Calculated properties

## CaBeGe (#187)
linear response in PBEsol results
electron-phonon coupling constant: 0.40